Calculated properties

Formula  System  Method  Remark  Result
aqueous cleavage of the Ge-Ge bond of Ge(OH)2-Ge on an edge of a ten-atom cage cut from germanium and capped with H, as on a (100) face (a cluster model of germanium) by OH⁻  associative attack at 1 molar etchant, with 3 more water molecules included explicitly  LC-ωPBE-D3(BJ)/SMD//B3LYP-D4  this method missed its lab check  Gibbs free energy of the reactant complex relative to the separated reactants at 25 °C 6.8 kJ mol⁻¹; Gibbs free energy of the first transition state (Ge-O bond formation) relative to the separated reactants at 25 °C 43.7 kJ mol⁻¹; relative free energy ΔG of the adduct IM1 at 25 °C (separated reactants taken as zero) 39.1 kJ mol⁻¹; G_rel of the second TS (Ge–Ge bond rupture, 25 °C, zero at the isolated reactants) 80.0 kJ mol⁻¹; relative Gibbs energy ΔG of INT2 (bond cleaved, incoming group bound to the central atom, 25 °C, separated reactants as zero) 55.3 kJ mol⁻¹; G(TS3, H transfer) − G(isolated reactants) at 25 °C 89.0 kJ mol⁻¹
acid hydrolysis of the Zn–Se bond in the ZnSe cluster model Zn(OH)(H2O)2-SeH by aqueous H3O⁺  3 additional explicit water molecules, 1 M etchant, hydrolysis  ωB97M-V/SMD//B3LYP-D4  this method missed its lab check; includes the metal's uptake of water; the metal may hold too few waters  Gibbs free energy of the reactant complex relative to the separated reactants at 25 °C -44.5 kJ mol⁻¹; Gibbs energy of the activated complex for zinc–selenium bond rupture minus that of the isolated reactants at 25 °C 1.8 kJ mol⁻¹; G(product complex) − G(separated reactants) at 25 °C -18.9 kJ mol⁻¹
aqueous cleavage of the Si-N bond of Si(OSiH3)(NH2)2-NHSiH3 (a cluster model of silicon oxynitride) by HO2⁻ (keeping its O-O bond)  associative attack at 1 molar etchant, with 3 more water molecules included explicitly  ωB97M-V/C-PCM//B3LYP-D4  this method missed its lab check  Gibbs free energy of the reactant complex relative to the separated reactants at 25 °C 18.3 kJ mol⁻¹; Gibbs free energy of the first transition state (Si-O bond formation) relative to the separated reactants at 25 °C 37.7 kJ mol⁻¹; relative free energy ΔG of the adduct IM1 at 25 °C (separated reactants taken as zero) 7.7 kJ mol⁻¹; Gibbs free energy of the second intermediate (adduct) relative to the separated reactants at 25 °C 49.6 kJ mol⁻¹; Gibbs free energy of TS3 (Si-N bond cleavage) relative to the separated reactants at 25 °C 49.7 kJ mol⁻¹; G(product complex) − G(separated reactants) at 25 °C -3.5 kJ mol⁻¹
the aqueous oxidation of the Si-Ge bond of SiF3-Ge(SiH3)3 (a cluster model of SiGe) by H2O2  3 further explicit waters, etchant at 1 mol/L, multistep oxidation  PBE0-D3(BJ)/SMD//B3LYP-D4  this method missed its lab check  Gibbs free energy of the reactant complex relative to the separated reactants at 25 °C 34.7 kJ mol⁻¹; relative Gibbs energy of TS1 (Si-O bond forming and H transfer, 25 °C, separated reactants taken as zero) 30.6 kJ mol⁻¹; G_rel of the intermediate (adduct, 25 °C, separated reactants as reference) 24.9 kJ mol⁻¹; ΔG‡ of TS2 measured from the separated reactants at 25 °C (Ge–O formation with Si–Ge and O–O scission and H transfer) 44.0 kJ mol⁻¹; G(product complex) − G(separated reactants) at 25 °C -409.4 kJ mol⁻¹
aqueous-phase scission of the Si-O linkage by HF in the Si(CH3)F2-OSiH3 cluster representing a low-κ SiCOH dielectric  associative attack at 1 molar etchant, with 3 more water molecules included explicitly  LC-ωPBE-D3(BJ)/SMD//B3LYP-D4  this method missed its lab check  Gibbs free energy of the reactant complex relative to the separated reactants at 25 °C 34.7 kJ mol⁻¹; free energy of TS1 with respect to the isolated reactants at 25 °C (Si–F formation with 2 H transfers) 54.3 kJ mol⁻¹; relative free energy ΔG of the adduct IM1 at 25 °C (separated reactants taken as zero) 44.3 kJ mol⁻¹; Gibbs free energy of the second transition state (H transfer) relative to the separated reactants at 25 °C 52.4 kJ mol⁻¹; Gibbs free energy of the second intermediate (adduct) relative to the separated reactants at 25 °C 50.0 kJ mol⁻¹; Gibbs free energy of TS3 (Si-O bond cleavage) relative to the separated reactants at 25 °C 54.0 kJ mol⁻¹
rupture of the B-O bond between B(OH)3 and OSiH3 in the monoanionic borosilicate glass cluster by HF in water  1 M etchant, +3 explicit H2O, dissociative route  LC-ωPBE-D3(BJ)/SMD//B3LYP-D4  this method missed its lab check  Gibbs free energy of the reactant complex relative to the separated reactants at 25 °C 2.7 kJ mol⁻¹; G_rel(TS1), separated-reactant reference, B–O cleavage, 25 °C 25.2 kJ mol⁻¹; relative Gibbs free energy of the intermediate at 25 °C (bond broken and not replaced, separated reactants = 0) -20.5 kJ mol⁻¹; ΔG_TS2 relative to the free reactants (B-F bond forming, T = 25 °C) 16.2 kJ mol⁻¹; G(product complex) − G(separated reactants) at 25 °C -5.2 kJ mol⁻¹
oxidation by H2O2(aq) combined with F⁻ of the silicon-germanium bond in the SiH2(OH)-GeH3 cluster used to model SiGe  3 extra waters included explicitly, relative to the preassociated etchant at 1 M, multistep oxidation path  PBE0-D3(BJ)/SMD//B3LYP-D4  this method missed its lab check  Gibbs free energy of the reactant complex relative to the separated reactants at 25 °C 6.4 kJ mol⁻¹; relative Gibbs energy of TS1 (Si-O bond forming and H transfer, 25 °C, separated reactants taken as zero) 49.2 kJ mol⁻¹; relative free energy ΔG of the adduct IM1 at 25 °C (separated reactants taken as zero) 39.5 kJ mol⁻¹; G_rel of the 2nd TS (2 H transfers, T = 25 °C, zero at isolated reactants) 46.5 kJ mol⁻¹; Gibbs free energy of the second intermediate (adduct) relative to the separated reactants at 25 °C 41.4 kJ mol⁻¹; ΔG of TS3 relative to separated reactants (Ge–O formation, Si–Ge and O–O scission, H transfer, 25 °C) 52.1 kJ mol⁻¹
reaction Si(CH3)(OH)2-NHSiH3 + HF + H3PO4 (aq, Si-N cleavage, SiCN cluster model)  reactants plus 3 explicit H2O, preformed etchant complex conc. 1 M, associative mechanism  LC-ωPBE-D3(BJ)/SMD//B3LYP-D4  this method missed its lab check  Gibbs free energy of the reactant complex relative to the separated reactants at 25 °C 10.7 kJ mol⁻¹; relative Gibbs energy of TS1 (Si-F bond forming and H transfer, 25 °C, separated reactants taken as zero) 34.8 kJ mol⁻¹; G_rel of the intermediate (adduct, 25 °C, separated reactants as reference) -6.8 kJ mol⁻¹; ΔG‡(TS2) with respect to the separated reactants for Si–N bond scission at 25 °C 0.4 kJ mol⁻¹; G(product complex) − G(separated reactants) at 25 °C -48.8 kJ mol⁻¹
water-induced Si–O bond scission in aqueous SiF3-OSi(OH)3 (a molecular model of SiO2)  no further explicit solvent waters, etchant at 1 M, associative pathway  DLPNO-CCSD(T)/CBS//B3LYP-D4 plus ωB97M-V/SMD solvation  this method missed its lab check  Gibbs free energy of the reactant complex relative to the separated reactants at 25 °C 7.0 kJ mol⁻¹; Gibbs free energy of the first transition state (Si-O bond formation) relative to the separated reactants at 25 °C 28.7 kJ mol⁻¹; relative free energy ΔG of the adduct IM1 at 25 °C (separated reactants taken as zero) 25.7 kJ mol⁻¹; Gibbs free energy of the second transition state (H transfer) relative to the separated reactants at 25 °C 128.4 kJ mol⁻¹; Gibbs free energy of the second intermediate (adduct) relative to the separated reactants at 25 °C 48.2 kJ mol⁻¹; Gibbs free energy of TS3 (Si-O bond cleavage) relative to the separated reactants at 25 °C 48.6 kJ mol⁻¹
Ga–P bond oxidation in Ga(OH)2(H2O)-PH2 (GaP cluster model) by aqueous H2O2  1 further explicit water, etchant at 1 mol/L, multistep oxidation  PBE0-D3(BJ)/SMD//B3LYP-D4  this method missed its lab check; includes the metal's uptake of water; the metal may hold too few waters  Gibbs free energy of the reactant complex relative to the separated reactants at 25 °C -4.0 kJ mol⁻¹; Gibbs free energy of the first transition state (Ga-O bond formation) relative to the separated reactants at 25 °C 31.8 kJ mol⁻¹; ΔG(INT1) at 25 °C relative to separated reactants (scissile bond intact, incoming non-water ligand coordinated to the metal) 12.6 kJ mol⁻¹; G_rel of the 2nd TS (3 H transfers, T = 25 °C, zero at isolated reactants) 61.0 kJ mol⁻¹; Gibbs energy of the 2nd intermediate with respect to the infinitely separated reactants at 25 °C (bond retained, new group other than water coordinated to the metal) 26.0 kJ mol⁻¹; ΔG of TS3 relative to separated reactants (P–O formation, Ga–P and O–O scission, H transfer, 25 °C) 82.9 kJ mol⁻¹
the aqueous oxidation of the Si-H bond of Si(OSiH3)(SiH3)2-H (a cluster model of silicon's native oxide) by H2O2 with NH3  3 further explicit waters, etchant at 1 mol/L, its parts already together, multistep oxidation  LC-ωPBE-D3(BJ)/SMD//B3LYP-D4  this method missed its lab check  Gibbs free energy of the reactant complex relative to the separated reactants at 25 °C 28.0 kJ mol⁻¹; relative Gibbs energy of TS1 (Si-O bond forming and H transfer, 25 °C, separated reactants taken as zero) 34.8 kJ mol⁻¹; G_rel of the intermediate (adduct, 25 °C, separated reactants as reference) 32.0 kJ mol⁻¹; ΔG‡ of TS2 for H transfer with O–H formation, Si–H cleavage and O–O cleavage at 25 °C, measured from the separated reactants 102.2 kJ mol⁻¹; G(product complex) − G(separated reactants) at 25 °C -419.9 kJ mol⁻¹
Si-Br hydrolysis of Si(SiH3)3-Br by H2O (halogen-etched Si cluster model, aqueous)  2 additional explicit water molecules, pure water, associative mechanism  ωB97M-V/SMD//B3LYP-D4  this method missed its lab check  Gibbs free energy of the reactant complex relative to the separated reactants at 25 °C 19.6 kJ mol⁻¹; G_rel of the intermediate (adduct, 25 °C, separated reactants as reference) 9.9 kJ mol⁻¹; Gibbs free energy of TS2 (Si–Br bond cleavage with H transfer) relative to the separated reactants at 25 °C 18.0 kJ mol⁻¹; G(product complex) − G(separated reactants) at 25 °C 14.6 kJ mol⁻¹
Si-Cl hydrolysis of Si(SiH3)3-Cl by H2O (halogen-etched Si cluster model, aqueous)  in water alone, 1 additional explicit solvent water, direct route with no adduct  LC-ωPBE-D3(BJ)/SMD//B3LYP-D4  this method missed its lab check  Gibbs free energy of the reactant complex relative to the separated reactants at 25 °C 23.2 kJ mol⁻¹; G(product complex) − G(separated reactants) at 25 °C 37.0 kJ mol⁻¹
attack of the HO2⁻ anion on the Si-N bond of the silicon nitride model cluster Si(OH)3-NHSi(OH)3 in aqueous solution, cleaving it with the O-O bond of the anion preserved  associative attack at 1 molar etchant, with 3 more water molecules included explicitly  ωB97M-V/C-PCM//B3LYP-D4  this method missed its lab check  Gibbs free energy of the reactant complex relative to the separated reactants at 25 °C -26.2 kJ mol⁻¹; Gibbs free energy of the first transition state (Si-O bond formation) relative to the separated reactants at 25 °C 9.6 kJ mol⁻¹; relative free energy ΔG of the adduct IM1 at 25 °C (separated reactants taken as zero) -7.5 kJ mol⁻¹; Gibbs free energy of the second transition state (H transfer) relative to the separated reactants at 25 °C 26.6 kJ mol⁻¹; Gibbs free energy of the second intermediate (adduct) relative to the separated reactants at 25 °C -11.1 kJ mol⁻¹; Gibbs free energy of TS3 (Si-N bond cleavage) relative to the separated reactants at 25 °C -0.4 kJ mol⁻¹
splitting of Zn(OH)(H2O)2-OSn(OH)3 at the Zn-O linkage by aqueous HF etchant (cluster model for IGZO, ITO and other In, Ga, Zn or Sn oxides)  3 additional explicit water molecules, 1 M etchant, pathway in which the metal first binds the incoming group  LC-ωPBE-D3(BJ)/SMD//B3LYP-D4  this method missed its lab check; includes the metal's uptake of water; the metal may hold too few waters; forms with a further bridge, which can be much lower, were left out  Gibbs free energy of the reactant complex relative to the separated reactants at 25 °C -109.3 kJ mol⁻¹; Gibbs free energy of the first transition state (Zn-F bond formation) relative to the separated reactants at 25 °C -97.4 kJ mol⁻¹; ΔG‡(TS2) with respect to the separated reactants for Zn–O bond scission at 25 °C -71.2 kJ mol⁻¹; G(product complex) − G(separated reactants) at 25 °C -93.3 kJ mol⁻¹
aqueous cleavage of the Si-O bond of Si-OH at a corner of the cube Si8O12, whose other corners bear H (a cluster model of SiO2) by water  3 additional explicit water molecules, pure water, associative mechanism  ωB97M-V/SMD//B3LYP-D4  this method missed its lab check  Gibbs free energy of the reactant complex relative to the separated reactants at 25 °C 15.5 kJ mol⁻¹; Gibbs free energy of the first transition state (Si-O bond formation) relative to the separated reactants at 25 °C 55.3 kJ mol⁻¹; relative free energy ΔG of the adduct IM1 at 25 °C (separated reactants taken as zero) 54.8 kJ mol⁻¹; Gibbs free energy of the second intermediate (adduct) relative to the separated reactants at 25 °C 97.5 kJ mol⁻¹; free energy of adduct intermediate IM3 with respect to the isolated reactants at 25 °C 52.3 kJ mol⁻¹; Gibbs free energy change at 25 °C on going from the separated reactants to transition state 4 (breaking of the Si-O bond) 56.3 kJ mol⁻¹
Ti-N cleavage by aqueous HF2⁻ etchant on surface-oxidized Ti nitride (surface cluster model TiF3-NHTi(OH)3)  3 additional explicit water molecules, 1 M etchant, pathway in which the metal first binds the incoming group  LC-ωPBE-D3(BJ)/SMD//B3LYP-D4  this method missed its lab check; includes the metal's uptake of water; the metal may hold too few waters; forms with a further bridge, which can be much lower, were left out  Gibbs free energy of the reactant complex relative to the separated reactants at 25 °C -83.1 kJ mol⁻¹; relative Gibbs energy of TS1 (Ti-F bond forming and H transfer, 25 °C, separated reactants taken as zero) -44.0 kJ mol⁻¹; Gibbs free energy change from the separated reactants to the bond-intact intermediate bearing a new non-water ligand on the metal center at 25 °C -112.9 kJ mol⁻¹; ΔG‡(TS2) with respect to the separated reactants for Ti–N bond scission at 25 °C -55.4 kJ mol⁻¹; G(product complex) − G(separated reactants) at 25 °C -196.6 kJ mol⁻¹
the aqueous cleavage of the Ge-Si bond of GeH2(SiH3)-SiH3 (a cluster model of SiGe) by water (helped by ethylenediamine)  3 further explicit waters, etchant at 1 mol/L, direct path with no adduct  r2SCAN-D4/SMD//B3LYP-D4  this method missed its lab check  Gibbs free energy of the reactant complex relative to the separated reactants at 25 °C 26.0 kJ mol⁻¹
Si–Ge bond oxidation in SiH2(OH)-GeH3 (SiGe cluster model) by aqueous H2SO5  3 extra waters included explicitly, relative to the preassociated etchant at 1 M, multistep oxidation path  PBE0-D3(BJ)/SMD//B3LYP-D4  this method missed its lab check  Gibbs free energy of the reactant complex relative to the separated reactants at 25 °C 13.2 kJ mol⁻¹; G_rel of the intermediate (adduct, 25 °C, separated reactants as reference) 40.0 kJ mol⁻¹; Gibbs energy of the second transition state relative to the separated reactants (Si-O forms, Ge-O forms, Si-Ge breaks, O-O breaks and H transfer, 25 °C) 76.9 kJ/mol; G(product complex) − G(separated reactants) at 25 °C -444.0 kJ mol⁻¹
Ga–As bond cleavage in Ga(OH)2(H2O)-AsH2 (a cluster model of GaAs) by HF in aqueous solution  1 extra explicit water, etchant concentration 1 mol dm⁻³, route on which the metal binds the new group first  ωB97M-V/C-PCM//B3LYP-D4  this method missed its lab check; includes the metal's uptake of water; the metal may hold too few waters  Gibbs free energy of the reactant complex relative to the separated reactants at 25 °C -3.5 kJ mol⁻¹; free energy of TS1 with respect to the isolated reactants at 25 °C (Ga–F formation with 2 H transfers) 23.9 kJ mol⁻¹; ΔG(INT1) at 25 °C relative to separated reactants (scissile bond intact, incoming non-water ligand coordinated to the metal) -31.5 kJ mol⁻¹; G_rel of the 2nd TS (3 H transfers, T = 25 °C, zero at isolated reactants) 57.5 kJ mol⁻¹; Gibbs energy of the 2nd intermediate with respect to the infinitely separated reactants at 25 °C (bond retained, new group other than water coordinated to the metal) 28.6 kJ mol⁻¹; G(product complex) − G(separated reactants) at 25 °C 7.7 kJ mol⁻¹
Ga–O bond cleavage in Ga(OH)F(H2O)-OGa(OH)2(H2O) (a cluster model of Ga2O3) by HCl in aqueous solution  3 additional explicit water molecules, 1 M preassociated etchant, incoming ligand binds to the metal first  ωB97M-V/C-PCM//B3LYP-D4  this method missed its lab check; includes the metal's uptake of water; the metal may hold too few waters; forms with a further bridge, which can be much lower, were left out  Gibbs free energy of the reactant complex relative to the separated reactants at 25 °C -77.4 kJ mol⁻¹; Gibbs free energy of the first transition state (Ga-Cl bond formation) relative to the separated reactants at 25 °C -44.8 kJ mol⁻¹; Gibbs free energy change from the separated reactants to the bond-intact intermediate bearing a new non-water ligand on the metal center at 25 °C -84.9 kJ mol⁻¹; ΔG‡(TS2) with respect to the separated reactants for Ga–O bond scission at 25 °C -33.5 kJ mol⁻¹; G(product complex) − G(separated reactants) at 25 °C -54.4 kJ mol⁻¹
H3O⁺-promoted hydrolysis of the Ge–O bond of the SiGe oxide model cluster Ge(OH)3-OSiH3 in water  associative attack at 1 molar etchant, with 4 more water molecules included explicitly  ωB97M-V/SMD//B3LYP-D4  this method missed its lab check; probably too high, as the hydronium must stay beside the bond  Gibbs free energy of the reactant complex relative to the separated reactants at 25 °C 24.4 kJ mol⁻¹; Gibbs free energy of the first transition state (Ge-O bond formation) relative to the separated reactants at 25 °C 41.4 kJ mol⁻¹; relative free energy ΔG of the adduct IM1 at 25 °C (separated reactants taken as zero) 40.8 kJ mol⁻¹; Gibbs free energy of the second transition state (H transfer) relative to the separated reactants at 25 °C 49.7 kJ mol⁻¹; Gibbs free energy of the second intermediate (adduct) relative to the separated reactants at 25 °C 45.7 kJ mol⁻¹; free energy of adduct intermediate IM3 with respect to the isolated reactants at 25 °C 52.9 kJ mol⁻¹
the aqueous oxidation of the Si-Si bond of Si(OH)3-Si(OH)3 (a cluster model of silicon) by peracetic acid  3 further explicit waters, etchant at 1 mol/L, multistep oxidation  ωB97M-V/C-PCM//B3LYP-D4  this method missed its lab check  Gibbs free energy of the reactant complex relative to the separated reactants at 25 °C 17.9 kJ mol⁻¹; Gibbs free energy of the first transition state (Si-O bond formation) relative to the separated reactants at 25 °C 90.1 kJ mol⁻¹; G_rel of the intermediate (adduct, 25 °C, separated reactants as reference) 77.5 kJ mol⁻¹; ΔG‡ of TS2 for Si–O formation with Si–Si cleavage, O–O cleavage and H transfer at 25 °C, measured from the separated reactants 88.4 kJ mol⁻¹; G(product complex) − G(separated reactants) at 25 °C -589.6 kJ mol⁻¹
aqueous H2O2 + F⁻ oxidation of the Si–C bond of Si(OH)2F–CH3, a cluster model of low-κ OSG  3 extra waters included explicitly, relative to the preassociated etchant at 1 M, multistep oxidation path  DLPNO-CCSD(T)/CBS//B3LYP-D4 plus ωB97M-V/SMD solvation  this method missed its lab check  Gibbs free energy of the reactant complex relative to the separated reactants at 25 °C 7.8 kJ mol⁻¹; free energy of TS1 with respect to the isolated reactants at 25 °C (Si–O formation with 2 H transfers) 68.0 kJ mol⁻¹; G_rel of the intermediate (adduct, 25 °C, separated reactants as reference) 58.3 kJ mol⁻¹; relative free energy of the second TS (reference: separated reactants), C–O bond forming as the Si–C and O–O bonds break, with transfer of H, 25 °C 136.4 kJ mol⁻¹; G(product complex) − G(separated reactants) at 25 °C -331.4 kJ mol⁻¹